Calculated properties

Compound; Space group; Case; Functional; Remark; Result
Al(CH3CH(CH2)CH3)I2 adsorbed on Al/Cu-terminated θ-CuAl2(101); -; -; r2SCAN+rVV10//rev-vdW-DF2; "the same calculation in rev-vdW-DF2 missed its lab check on binding energies; some starts fell apart, so it may be short-lived"; "harmonic free energy of adsorption at 10 Pa and 200 °C -0.77 eV; harmonic free energy of adsorption at 10 Pa and 300 °C -0.49 eV; harmonic free energy of adsorption at 10 Pa and 400 °C -0.21 eV"
GeSe2 with an amorphous structure; -; reaction Ge-Se + NH3 → Ge-NH2 + H-Se of one molecule with one Ge-Se bond, at one 2.38 Å bond picked as typical, with the attacked Ge bonded to 4 Se, and the leaving Se to 2 Ge at an angle of 80° to the bond; PBE0-D3(BJ) on r2SCAN+rVV10 geometries; "the same calculation in r2SCAN+rVV10 missed its lab check on reaction energies; a learned potential made the glass"; energy change on reaction, starting from the free gas and the gas-free glass (negative when favoured) 0.76 eV
m-HfO2; -; N_{O}-Ti_{Hf} complex, charge +2, spin 1/2, on the O site with 3 Hf at a mean 2.08 Å, about C1 symmetry; DD-PBE0 on HSE06 geometries; -; "total net spin on hafnium atoms 0.01 electrons; total net spin on nitrogen atoms 0.79 electrons; total net spin on oxygen atoms 0.23 electrons; total net spin on titanium atoms -0.04 electrons"
zinc-blende GaAs; F-43m; interstitial Au, net spin 1 μB at charge 0 and 0 μB at charge -1, in a metastable form at charge -1; HSE06; "one charge is never the lowest (negative U); such values missed their lab check"; PL FWHM (0 K, hole capture, initial charge -1) 0.10 eV
α-cristobalite SiO2(101) with 4.9 OCH3 per nm²; -; one impact of a neutral 25 eV Ar atom, incident along the normal, on a line that passes 2.00 Å from H 1.9 Å above the top and 1.51 Å from H 0.6 Å above the top, slab at 0 K, depths below the host's highest atom, negative above it; r2SCAN molecular dynamics; "the total energy wasn't well conserved; one trajectory, not a mean"; "Ek(slab) after 1.2 fs 0.00 eV; Ek(slab) after 7.1 fs 0.00 eV; Ek(slab) after 13 fs 0.01 eV; Ek(slab) after 19 fs 0.09 eV; Ek(slab) after 25 fs 0.37 eV; Ek(slab) after 31.1 fs 0.92 eV"
glassy InGaZnO4; -; "O atom (neighbours Ga at 1.85 Å (which has 4 O), Ga at 1.98 Å (5 O), In at 2.25 Å (5 O); 2.39 Å from the defect) at an O vacancy (charge +2; the missing O was bonded to 2 Ga and 1 Zn; nearest metals Zn at 2.1 Å, Ga at 2.4 Å, Zn at 2.9 Å, Ga at 2.9 Å and In at 3.1 Å), 1 eV broadening, energy scale calibrated to ZnO's measured peak"; r2SCAN with half a core hole; "not checked against measurements; a learned potential made the glass"; "O K-edge XAS peak cross-section (1st of 3 peaks) 1.04 Mb; σ_peak (O K-edge, 2nd of 3 peaks) 0.97 Mb; maximum cross-section of the 3rd of 3 peaks in the O K-edge absorption spectrum 0.59 Mb"
HfO2 on InGa3Zn2O8 (both amorphous); -; "In atom (bonded to 7 O at 2.14 to 2.50 Å; 3.0 Å from the defect's centre; 1.7 Å into the amorphous InGa3Zn2O8 from the interface) at a Ga vacancy with added 3 H (charge 0; 2.5 Å into the amorphous InGa3Zn2O8 from the interface) in a stack"; r2SCAN ΔSCF on HSE06 geometries; "atoms' shifts narrowly missed their lab check; one small model of the interface"; In 3d BE shift vs. the same atom without the defect 0.09 eV
amorphous In-Ga-O with In:Ga = 1:5; -; O atom (bonded to 2 In and 1 Ga at 1.81 to 2.17 Å), defect-free, quenched sample 4; r2SCAN; "such values missed their lab check; a learned potential made the glass"; "electric quadrupole coupling constant C_Q of the O-17 nucleus 4.97 MHz; asymmetry ηQ of the quadrupole coupling tensor 0.52"
O interstitial near the amorphous Al2O3/amorphous In3GaZn2O8 interface; -; 2.3 Å into the amorphous Al2O3 from interface 1, bonded to 2 O at charge +2, bonded to 1 Al + 1 In + 1 Zn at charge -2; TASK; "one site in one model; the defect moves or rebonds away from this site; its depth differs with its charge; the same calculation in HSE06 missed its lab check"; "U_eff (q = 0) 0.34 eV; U_eff (q = -1) 0.37 eV"
InGaZnO4 (R3m) with I on 6.25% of the O sites (3.1×10²¹ cm⁻³); -; crystal with Ga and Zn in separate layers, periodic array of neutral dopants, site beside 1 Ga and 3 Zn, at the undoped r2SCAN lattice, no spin-orbit coupling; r2SCAN; not checked against measurements; calculated band gap Eg of the undoped host 1.748 eV
zircon-type HfSiO4; -; Y_{Hf}-H_{i} complex, charge 0, atom: Y with 8 O at 2.15 to 2.40 Å and 1 H at 2.53 Å, part of the defect; r2SCAN; -; QTAIM atomic charge of Y in the ground state 2.28 e
amorphous In-Ga-Zn oxide (In:Ga:Zn = 4:1:1); -; "Zn atom (bonded to 5 O; to 4 O without the defect; 3.02 Å from the defect) at an O vacancy holding two H (charge +2; as one H on metal and a hydroxyl; the missing O was bonded to 3 In and 1 Zn; nearest metals In at 2.1 Å, In at 2.3 Å, Zn at 2.3 Å, In at 2.6 Å and Ga at 3.3 Å)"; HSE06 on r2SCAN geometries; "such values missed their lab check; a learned potential made the glass"; C_Q (e²qQ/h) of ⁶⁷Zn 14.2 MHz
the reaction Ru(tmm)(CO)3* + O* → Ru(CH2C(CH)CH2)(CO)3* + OH* on Ru(10-15) precovered with 8.9 O per nm²; -; 1.69 nm² cell, tmm: trimethylenemethane; r2SCAN+rVV10//rev-vdW-DF2; "the same calculation in rev-vdW-DF2 missed its lab check on clean surfaces' barriers; the layer rearranges into a higher form than its reference, and a lower one may exist; an adsorbed state may be short-lived; the layer rearranges into a lower form than its reference; the layer has a lower arrangement that the search missed; the barrier may be far too high, as the path may not begin at the reactant's lowest pose; the search may have missed a lower arrangement of the layer"; barrier height from the separately adsorbed reactants 1.87 eV
Li-Hf co-doped wurtzite GaN with 12.5% Li and 25% Hf on the cation sites; -; stress-free, one quasi-random Ga30Hf12Li6N48 cell, lowest unconstrained path found for polarization reversal in 48 formula units; r2SCAN+rVV10; -; "saddle-point volume per cation site 24.60 Å^3; c/a ratio at the transition state 1.534; calculated energy band gap (at the transition state) 2.00 eV"
bare AlN(10-10); -; "C atom (bonded to 3 H and Pt; C-Pt 2.07 Å) of adsorbed Pt(MeCp)Me3 (with a ligand detached from its metal), coverage 1.08 per nm²"; HSE06 ΔSCF on r2SCAN+rVV10 geometries; "not checked against measurements; partly dissociated, with a bond stretched by over 18%"; core-level C 1s binding-energy shift (relative to C bonded to 3 H and Pt in gaseous Pt(MeCp)Me3) 0.77 eV
HfZrO4; Pc; Si_{Hf}-v_{O} complex, on the O site with 2 Hf + 1 Zr neighbours at a mean 2.11 Å, net spin 1 μB at charge +1 and 0 μB at charge 0, in a metastable form at charge +1; r2SCAN; "it has rearranged away from the named sites; one charge is never the lowest (negative U); the host also self-traps holes; such values missed their lab check"; PL FWHM (0 K, hole capture, initial charge 0) 0.52 eV
amorphous In-Ga oxide (In:Ga = 1:2); -; "O atom (bonded to 1 In and 2 Ga; 2.56 Å from the defect) at an O vacancy holding one H (charge -1; as H on metal; the missing O was bonded to 1 In and 2 Ga; nearest metals Ga at 1.6 Å, In at 1.7 Å, Ga at 2.1 Å, Ga at 3.2 Å and Ga at 3.8 Å)"; LAK on r2SCAN geometries; "such values missed their lab check; a learned potential made the glass; metals trap two of the electrons, and in HSE06 such forms are almost never as stable as charge +1"; electric quadrupole coupling constant C_Q of the O-17 nucleus 4.01 MHz
one Na atom on free-standing pristine monolayer 1H-WSe2, at 4% biaxial tension; -; -; r2SCAN+rVV10; not checked against measurements; activation energy for penetration of the sheet from the site where it lands 4.00 eV
amorphous In-Ga-O with In:Ga = 2:1; -; "O atom (bonded to 2 In and 1 Ga; to 3 In without the defect; 2.90 Å from the defect) at interstitial H (charge -1; as a hydroxyl; nearest metals Ga at 2.4 Å, In at 2.5 Å, In at 2.6 Å, In at 2.6 Å and In at 2.9 Å)"; r2SCAN; "not checked against measurements; a learned potential made the glass; it may ionize in a larger cell; metals trap two of the electrons, and in HSE06 such forms are almost never as stable as charge +1; without the cell's charged background, about 0.2 eV higher per unit of positive charge; with the core hole its sign may differ"; "initial-state contribution to the O 1s binding energy shift from the average over O atoms in the defect-free film -0.03 eV; ΔEB(O 1s, initial state) with respect to the same site in the defect-free cell -0.15 eV"
amorphous In-Ga-Zn-O (In:Ga:Zn = 1:3:6); -; "O atom (bonded to 1 Ga and 3 Zn; 3.84 Å from the defect) at an O vacancy with one H 4.2 Å away (charge -1; as H on metal; the missing O was bonded to 1 Ga and 3 Zn; the metals nearest to the vacant site are Zn at 1.4 Å, Zn at 1.4 Å, Zn at 1.6 Å, Zn at 3.4 Å and Zn at 3.4 Å)"; HSE06 on r2SCAN geometries; "such values missed their lab check; a learned potential made the glass; metals trap two of the electrons, and in HSE06 such forms are almost never as stable as charge +1"; electric quadrupole coupling constant C_Q of the O-17 nucleus -3.10 MHz
gaseous CoCp(NCMe); -; name: (acetonitrile)(cyclopentadienyl)cobalt; G0W0@ωB97X-D3(BJ)//ωB97X-D3(BJ); "not checked against measurements; a ground state's spin is unsure"; BE of occupied level 31 (levels counted from the highest, degeneracies grouped) 28.6 eV
SiBr2(ads) → SiBr(ads) + Br(ads) on Si-terminated Mo5Si3(110); -; -; harmonic transition-state theory on rev-vdW-DF2; this method missed its lab check on barriers; "lg(k_fwd/s⁻¹) at 200 °C 6.6; lg(k_fwd/s⁻¹) at 300 °C 7.7; lg(k_fwd/s⁻¹) at 400 °C 8.4; log10 of the reverse reaction rate per site in s⁻¹ at unit coverages and 300 °C 3.6; log10 of the reactive uptake coefficient per gas-surface collision at T = 300 °C 0.0"
Ta(CH3O)4(NH)* + CH3OH* formation from Ta(CH3OH)(CH3O)4(NH)* on the (10-11) plane of ε-TaN with a terminating N layer; -; -; r2SCAN+rVV10//rev-vdW-DF2; "the same calculation in rev-vdW-DF2 missed its lab check; an earlier saddle may be higher; no saddle was found on the path"; proposed-path barrier height above the adsorbed initial state 0.02 eV
TiO2-terminated (001) face of tetragonal SrTiO3, bare to begin with, after each of 7.4 O per nm² is replaced by 2 Cl; -; removal of one surface atom as SrCl2(g), 1.21 nm² cell; HSE06//r2SCAN+rVV10; "not checked against measurements; a rebuilt layer, which a real surface needn't reach; an upper bound"; lowest removal energy found among the sites, with any ligands supplied by the surface 2.41 eV
P21/c monoclinic phase of HfO2 with C dopants at 3.12% of anion sites and charge-neutralizing O vacancies at 3.12% of sites; -; stress-free, Hf32C2O60 cell; r2SCAN+rVV10; not checked against measurements; "polycrystalline bulk modulus in the Hill approximation 218 GPa; shear modulus (Voigt–Reuss–Hill average) 101 GPa"
S-covered Rh(111) at a coverage of 16.1 S atoms/nm², starting from the clean surface; -; 0.75 nm² cell; r2SCAN+rVV10; "a rebuilt layer, which a real surface needn't reach; from a provisional projection; r2SCAN+rVV10's magnetism here may be an artefact"; "⟨ICOHP⟩ of S–Rh bonds, added S bound to 4 Rh -2.77 eV; average covalent bond order ICOBI between S and Rh for newly added S bonded to 4 Rh 0.43"
MoBr4(g) + 12 SiHCl3(g) → MoSi2(s) + 4 SiBrCl3(g) + 6 SiCl4(g) + 6 H2(g); -; -; rev-vdW-DF2; this method missed its lab check, putting depositions too far uphill; "reaction energy from total electronic energies -3.33 eV; reaction free energy ΔG(T = 200 °C, pi = 1 bar for each gas) -4.17 eV; reaction free energy ΔG(T = 300 °C, pi = 1 bar for each gas) -4.30 eV; reaction free energy ΔG(T = 400 °C, pi = 1 bar for each gas) -4.44 eV"
TiC; Fm-3m; dissolved Bi, rich limits set by the pure elements or spontaneous vacancies, ignoring other compounds; PBEsol on r2SCAN geometries; the same calculation in r2SCAN missed its lab check; "Q (V_C mechanism, equilibrium, Ti-rich, from the most stable site) 2.99 eV; activation energy for C-vacancy-mediated diffusion at equilibrium under C-rich conditions, referenced to the most stable site 3.88 eV"
reaction of adsorbed MoF6 with adsorbed BH2 to form adsorbed MoF5 and BH2F on Mo(111); -; -; r2SCAN+rVV10//rev-vdW-DF2; "the same calculation in rev-vdW-DF2 missed its lab check; the path may rise further; only an estimate, as no saddle converged; the top lies below the separated reactants or products"; barrier height from the separately adsorbed reactants -0.05 eV
α-Al2O3; -; Zn_{Al}-Zr_{Al} complex, charge -1, spin 1/2, about C1 symmetry, nucleus: O with 3 Al at 1.81 to 1.94 Å and 1 Zr at 2.10 Å, 2.1 Å from the atom with the most spin; r2SCAN on HSE06 geometries; in a test radical the isotropic part was over 25% off the all-electron value; "¹⁷O hyperfine coupling (Axx + Ayy + Azz)/3 -4.33 MHz; uniaxial hyperfine constant b of the oxygen-17 nucleus (A∥ = a + 2b) -5.64 MHz"
bare Si(001)-2×1; -; band of the wag of BH2 bonded to Si and Sn (one mode per cell) at the reacting site after the step BH3(g) → BH2* + H* (at the two atoms of one dimer (bare Si and bare Sn)), 2.4 nm² cell; rev-vdW-DF2; the product may have lower forms; harmonic frequency 721 cm^-1
A-type La2O3; -; Si_{La}-O_{i} complex, charge 0, spin 1/2, about C1 symmetry, nucleus: La with 8 O at 2.40 to 2.80 Å, 2.79 Å from the atom with the most spin, mean of 2 alike; HSE06; "this charge is never the stable one; the isotropic part lacks core polarization"; "isotropic hyperfine constant a_iso of ¹³⁹La -19.0 MHz; anisotropic HF constant b of ¹³⁹La (defined by A∥ = a + 2b) -1.46 MHz"